Calculated properties

Compound, Case, Method, Remark, Result
O-adsorbed freestanding monolayer WS2, 0.72/nm² coverage, HSE06-D3//r2SCAN+rVV10, not checked against measurements, E_ads (negative for stable adsorption) -3.06 eV; adsorption energy referenced to half a gas-phase O2 molecule -0.34 eV
"AlMe2Cl adsorbed on fluorinated monoclinic HfO2(-111), with 18.3 F per nm²", "intact molecule, surface coverage 0.76 nm^-2", RPBE-D3//r2SCAN+rVV10, "not checked against measurements; counts from the monomer, though the vapour can be largely dimers; the surface is metastable, as it has a lower form; a bond of the surface opens", E_ads (negative for stable adsorption) -0.92 eV